HSE06-D3(BJ)//r²SCAN+rVV10 predicts that the reaction O-H* + HfCp2Me2 → O-Hf(C5H5)Me2* + CpH (HfCp2Me2 = bis(cyclopentadienyl)dimethylhafnium) at a full inhibitor layer of aniline (bound by aniline + OH* → C6H6N* + H2O; 4.2 per nm²), less one molecule per cell, on a-HfO₂ slab with 6.7 surface OH per nm² (1.19 nm² cell) (remark: not checked against measurements; a surface atom is drawn up, over an unknown barrier; an unconfirmed saddle; one patch of a glass that a learned potential made) has an apparent activation energy relative to the separated reactants of 1.97 eV, an activation barrier from the adsorbed state of 2.82 eV and an inhibitor-induced shift in transition-state energy (inhibited minus uninhibited surface, each at its best site) of 2.11 eV.
rev-vdW-DF2 on r²SCAN+rVV10 geometries gives the reaction Si-Si + H2O → Si-OH + H-Si of one molecule with one Si-Si bond in amorphous Si₄₀C₄₄H₆₀ (SiC:H, [H] = 42 at.%) (at one 2.4 Å bond picked for a low transition state, with the attacked Si bonded to 3 C and 1 Si, and the leaving Si to 3 C and 1 Si at angles of 96°, 101° and 118° to the bond) (remark: barely checked against measurements; the glass is a bond-switching model; other bonds change too; probably about 0.2 eV too low, to judge by coupled cluster on molecules) a transition-state energy relative to the gas-phase molecule and pristine glass of 1.30 eV and a barrier height from the molecule's lowest-energy configuration adjacent to the bond of 1.69 eV.
HSE06-D3(BJ)//r²SCAN+rVV10 gives the reaction N-H* + Ru(dmpd)2 → N-Ru(dmpd)* + Hdmpd (Ru(dmpd)2 = bis(2,4-dimethylpentadienyl)ruthenium) at a full inhibitor layer of acetic acid (bound by AcOH + NH2* → C2H3O2* + NH3; 4.3 per nm²), less one molecule per cell, on a-Si₃N₄ surface bearing 4.3 NH₂ groups and 4.3 NH groups per nm² (1.16 nm² cell) (remark: not checked against measurements; a spectator ligand has slipped on or left its metal; its edge-sharing tetrahedra may be unusually reactive; one patch of a glass that a learned potential made; the slab has a lower form) an apparent activation energy relative to the separated reactants of 2.43 eV, an activation barrier from the adsorbed state of 3.30 eV, an inhibitor-induced shift in transition-state energy (inhibited minus uninhibited surface, each at its best site) of 2.16 eV and a final-state energy with products adsorbed, relative to reactants at infinite separation of 1.35 eV.
optB88-vdW//r²SCAN+rVV10 predicts that the reaction HfCp(NMe2)3 → Hf(C5H5)(NMe2)2* + NMe2* (HfCp(NMe2)3 = (cyclopentadienyl)tris(dimethylamido)hafnium) at a full inhibitor layer of octylphosphonic acid (bound by OctPO3H2 → PC8H18O3* + ½ H2; 5.4 per nm²), less one molecule per cell, on pristine W(110) (1.48 nm² cell) (remark: not checked against measurements; a surface atom is drawn up, over an unknown barrier; from a constrained structure, not a true saddle; the inhibitors move aside, over an unknown barrier; the reference layer relaxed to a lower form) has an apparent activation energy relative to the separated reactants of 8.31 eV, an activation barrier from the adsorbed state of 9.22 eV and an inhibitor-induced shift in transition-state energy (inhibited minus uninhibited surface, each at its best site) of 10.55 eV.
optB88-vdW//r²SCAN+rVV10 gives the reaction HfCp(NMe2)3 → Hf(C5H5)(NMe2)2* + NMe2* (HfCp(NMe2)3 = (cyclopentadienyl)tris(dimethylamido)hafnium) at a full inhibitor layer of 3-hexyne (bound by hexyne → C6H9* + ½ H2; 3.2 per nm²), less one molecule per cell, on pristine Ru(0001) (1.57 nm² cell) (remark: not checked against measurements) an apparent activation energy relative to the separated reactants of 1.87 eV, an activation barrier from the adsorbed state of 2.80 eV, an inhibitor-induced shift in transition-state energy (inhibited minus uninhibited surface, each at its best site) of 3.57 eV and a final-state energy with products adsorbed, relative to reactants at infinite separation of 0.89 eV.
r²SCAN+rVV10 predicts that the reaction Mo(C6H6)2 → C12H11Mo* + H* (by C-H scission, with the H going to the surface's N) on pristine TiN(100) (1.16 nm² cell) (remark: this method missed its lab check on barriers; a structure isn't fully relaxed) has an apparent activation energy relative to the separated reactants of 0.25 eV.
optB88-vdW//r²SCAN+rVV10 predicts that the reaction O-H* + Mo(PhEt)2 → O-Mo(PhEt)(PhEt·H)* (Mo(PhEt)2 = bis(ethylbenzene)molybdenum) at a full inhibitor layer of (dimethylamino)trimethylsilane (bound by SiMe3(NMe2) + H* → SiC3H9* + C2H7N; 2.7 per nm²) on a-Al₂O₃ slab with 7.2 surface OH per nm² (1.11 nm² cell) (remark: not checked against measurements; a spectator ligand has slipped on or left its metal; one patch of a glass that a learned potential made; the slab has a lower form) has an apparent activation energy relative to the separated reactants of 3.07 eV, an inhibitor-induced shift in transition-state energy (inhibited minus uninhibited surface, each at its best site) of 3.04 eV and a final-state energy with products adsorbed, relative to reactants at infinite separation of 1.94 eV.
ωB97M-V//r²SCAN+rVV10 predicts that the reaction O-H* + Ru(tmm)(CO)3 → O-Ru(CO)3(tmm·H)* (Ru(tmm)(CO)3 = tricarbonyl(trimethylenemethane)ruthenium) at a full inhibitor layer of tris(dimethylamino)(methyl)silane (bound by SiMe(NMe2)3 + H* → SiC5H15N2* + C2H7N; 1.4 per nm²), less one molecule per cell, on a-SiO₂ slab with 4.1 surface OH per nm² (1.45 nm² cell) (remark: not checked against measurements; one patch of a glass that a learned potential made; the slab has a lower form) has an apparent activation energy relative to the separated reactants of 0.31 eV, an activation barrier from the adsorbed state of 1.16 eV, an inhibitor-induced shift in transition-state energy (inhibited minus uninhibited surface, each at its best site) of 0.18 eV and a final-state energy with products adsorbed, relative to reactants at infinite separation of -1.36 eV.
rev-vdW-DF2//r²SCAN+rVV10 predicts that the reaction Ru(tmm)(CO)3 → Ru(tmm)(CO)2* + CO* (Ru(tmm)(CO)3 = tricarbonyl(trimethylenemethane)ruthenium) at a full inhibitor layer of trimethoxy(propyl)silane (bound by Si(nPr)(OMe)3 → SiC5H13O2* + CH3O*; 1.3 per nm²) on bare C54-TiSi₂(001) slab (1.57 nm² cell) (remark: not checked against measurements; the inhibitors move aside, over an unknown barrier; the slab has a lower form; the top may be a constrained point on the way into the layer) has an apparent activation energy relative to the separated reactants of -0.33 eV and an inhibitor-induced shift in transition-state energy (inhibited minus uninhibited surface, each at its best site) of 1.93 eV.
optB88-vdW//r²SCAN+rVV10 gives the reaction O-H* + MoO2Cl2 → O-MoO2Cl* + HCl at a full inhibitor layer of trimethoxy(propyl)silane (bound by Si(nPr)(OMe)3 + H* → SiC5H13O2* + CH4O; 2.0 per nm²) on a-TiO₂ slab with 4.1 surface OH per nm² (1.46 nm² cell) (remark: not checked against measurements; from a constrained structure, not a true saddle; one patch of a glass that a learned potential made; the products lie above the transition state) an apparent activation energy relative to the separated reactants of -0.78 eV and an inhibitor-induced shift in transition-state energy (inhibited minus uninhibited surface, each at its best site) of 0.00 eV.
RPBE//r²SCAN+rVV10 gives the reaction Mo(C6H6)2 → Mo(C6H6)* + C6H6* on pristine Co(0001) (0.84 nm² cell) (remark: r2SCAN+rVV10 missed its lab check on barriers; a higher saddle may lie on the way; a structure isn't fully relaxed; crowded by its periodic images; the saddle covers only part of the step) an apparent activation energy relative to the separated reactants of 1.34 eV.
optB88-vdW//r²SCAN+rVV10 predicts that the reaction Ru(tmm)(CO)3 → Ru(tmm)(CO)2* + CO (Ru(tmm)(CO)3 = tricarbonyl(trimethylenemethane)ruthenium) at a full inhibitor layer of butylphosphonic acid (bound by BuPO3H2 + OH* → PC4H10O3* + H2O; 4.5 per nm²) on hydroxylated monoclinic ZrO₂(1̄11) with 4.5 bridging OH nm⁻² (1.33 nm² cell) (remark: not checked against measurements; a surface atom is drawn up, over an unknown barrier; from a constrained structure, not a true saddle; the reference layer relaxed to a lower form) has an apparent activation energy relative to the separated reactants of 8.06 eV, an activation barrier from the adsorbed state of 8.86 eV and an inhibitor-induced shift in transition-state energy (inhibited minus uninhibited surface, each at its best site) of 7.43 eV.
rev-vdW-DF2//r²SCAN+rVV10 gives the reaction Ru(EtCp)2 → C14H17Ru* + H* (by C-H scission, and then H2O leaves to the gas; Ru(EtCp)2 = bis(ethylcyclopentadienyl)ruthenium) at a full inhibitor layer of acetylacetone (enol) (bound by Hacac + OH* → C5H7O2* + H2O; 2.8 per nm²) on wurtzite-type CoO(0001) surface with a bridging OH coverage of 5.7 nm⁻² (model of the native oxide of Co) (1.40 nm² cell) (remark: not checked against measurements; from a constrained structure, not a true saddle; other bonds change too; the highest top is that of the by-product's leaving; the true top may be higher; this method nearly closes the oxide's gap) an apparent activation energy relative to the separated reactants of 2.37 eV, an activation barrier from the adsorbed state of 3.06 eV and an energy of an earlier top, at which the bonds change (relative to the separated reactants) of 1.70 eV.
RPBE//r²SCAN+rVV10 predicts that the reaction H2 → H* + H* (with one H going to the surface's N) on bare tetragonal W2N(001), of the β-Mo2N type (1.46 nm² cell) (remark: r2SCAN+rVV10 missed its lab check on barriers; its electronic state is in doubt; the slab has a lower form) has an apparent activation energy relative to the separated reactants of 0.87 eV.
optB88-vdW//r²SCAN+rVV10 gives the reaction O-H* + MoO2Cl2 → O-MoOCl2(OH)* at a full inhibitor layer of aniline (bound by aniline + OH* → C6H6N* + H2O; 3.9 per nm²), less one molecule per cell, on a-Ta₂O₅ slab with 4.7 surface OH per nm² (1.27 nm² cell) (remark: not checked against measurements; an unconfirmed saddle; one patch of a glass that a learned potential made; the slab has a lower form) an apparent activation energy relative to the separated reactants of 0.24 eV, an activation barrier from the adsorbed state of 0.94 eV and an inhibitor-induced shift in transition-state energy (inhibited minus uninhibited surface, each at its best site) of 1.78 eV.
rev-vdW-DF2 on r²SCAN+rVV10 geometries gives the reaction Si-F + NH3 → Si-NH2 + HF of one molecule with one Si-F bond in amorphous fluorinated silicon oxide (SiOF) with 7 at.% fluorine (simulation cell Si₃₆F₈O₆₈) (mean over 3 typical bonds) (remark: barely checked against measurements; the glass is a bond-switching model; probably about 0.2 eV too low, to judge by coupled cluster on molecules) a transition-state energy relative to the gas-phase molecule and pristine glass of 0.78 eV and a barrier height from the molecule's lowest-energy configuration adjacent to the bond of 1.19 eV.
PBE0-D3(BJ) on r²SCAN+rVV10 geometries predicts that the reaction Al-N + H2 → Al-H + H-N of one molecule with one Al-N bond in AlN in non-crystalline form (mean over 2 typical bonds) (remark: barely checked against measurements; a learned potential made the glass; probably about 0.2 eV too low, to judge by coupled cluster on molecules; the search is unsure in glasses with a metal; many such bonds gave no path; the molecule may have easier ways to react; at some sites the attacked bond doesn't fully break) has a transition-state energy relative to the gas-phase molecule and pristine glass of 2.23 eV.
r²SCAN on r²SCAN+rVV10 geometries gives the reaction Si-N + H2O → Si-OH + H-N of one molecule with one Si-N bond in Si₄O₅N₂ in non-crystalline form (at one 1.73 Å bond picked as typical, with the attacked Si bonded to 2 O and 2 N, and the leaving N to 3 Si at angles of 107° and 129° to the bond) (remark: barely checked against measurements; a learned potential made the glass; probably about 0.2 eV too low, to judge by coupled cluster on molecules; the attacked bond doesn't fully break) a transition-state energy relative to the gas-phase molecule and pristine glass of 1.47 eV.
optB88-vdW//r²SCAN+rVV10 predicts that the reaction Ru(tmm)(CO)3 → Ru(tmm)(CO)2* + CO* (Ru(tmm)(CO)3 = tricarbonyl(trimethylenemethane)ruthenium) at a full inhibitor layer of pivalic acid (bound by tBuCOOH → C5H9O2* + ½ H2; 3.4 per nm²), less one molecule per cell, on bare Cu(111) (1.48 nm² cell) (remark: not checked against measurements; an unconfirmed saddle; the inhibitors move aside, over an unknown barrier) has an apparent activation energy relative to the separated reactants of -0.03 eV, an activation barrier from the adsorbed state of 0.44 eV and an inhibitor-induced shift in transition-state energy (inhibited minus uninhibited surface, each at its best site) of 0.01 eV.
optB88-vdW//r²SCAN+rVV10 predicts that the reaction [CH3S]* + MoO2Cl2 → Cl* + [CH3S]MoO2Cl at a full inhibitor layer of methanethiol (bound by MeSH → CH3S* + ½ H2; 7.8 per nm²) on pristine Mo(110) (1.54 nm² cell) (remark: not checked against measurements; an unconfirmed saddle) has an apparent activation energy relative to the separated reactants of 0.71 eV.
PBE0-D3(BJ) on r²SCAN+rVV10 geometries predicts that the reaction Zr-O + H2O → Zr-OH + H-O of one molecule with one Zr-O bond in amorphous ZrSiO4 (at one 2.12 Å bond picked as typical, with the attacked Zr bonded to 7 O, and the leaving O to 3 Zr at angles of 109° and 132° to the bond) (remark: barely checked against measurements; a learned potential made the glass; other bonds change too; probably about 0.2 eV too low, to judge by coupled cluster on molecules; the search is unsure in glasses with a metal; the attacked bond doesn't fully break; includes a lasting rearrangement of the glass) has a transition-state energy relative to the gas-phase molecule and pristine glass of 1.18 eV.
optB88-vdW//r²SCAN+rVV10 gives the reaction O-H* + HfCl4 → O-HfCl3* + HCl at a full inhibitor layer of aniline (bound by aniline + OH* → C6H6N* + H2O; 4.2 per nm²), less one molecule per cell, on Cu₂O(100) slab with 5.6 bridge-bonded OH per nm² (native Cu oxide model) (1.43 nm² cell) (remark: not checked against measurements) an apparent activation energy relative to the separated reactants of -0.51 eV, an activation barrier from the adsorbed state of 0.73 eV, an inhibitor-induced shift in transition-state energy (inhibited minus uninhibited surface, each at its best site) of 0.17 eV, a final-state energy with products adsorbed, relative to reactants at infinite separation of -0.72 eV and an overall energy change of reaction from isolated reactants to isolated products of -0.55 eV.
r²SCAN+rVV10 predicts that the reaction SiH2(g) → SiH2* (addition to dangling bonds; the Si atom bridges the two sites) at two neighbouring atoms of a step's edge (bare C and bare C) on otherwise H-passivated 4H-SiC(0001) surface with bilayer-high steps (2.62 nm² cell) (remark: this method missed its lab check on barriers; a lower path may exist; a spin crossing wasn't calculated; a structure isn't fully relaxed) has a TS energy vs. separated reactants of -3.67 eV.
r²SCAN+rVV10 gives the reaction B-O + HCl → B-Cl + H-O of one molecule with one B-O bond in BPSG oxide with atomic ratios B/Si = 3/14 and P/Si = 2/14 (simulation cell Si₂₈B₆P₄O₇₅) (at one 1.37 Å bond picked for a low transition state, with the attacked B bonded to 3 O, and the leaving O to 1 B and 1 Si at an angle of 127° to the bond) (remark: barely checked against measurements; the glass is a bond-switching model; probably about 0.2 eV too low, to judge by coupled cluster on molecules; the attacked bond doesn't fully break) a transition-state energy relative to the gas-phase molecule and pristine glass of 0.70 eV and a barrier height from the molecule's lowest-energy configuration adjacent to the bond of 0.95 eV.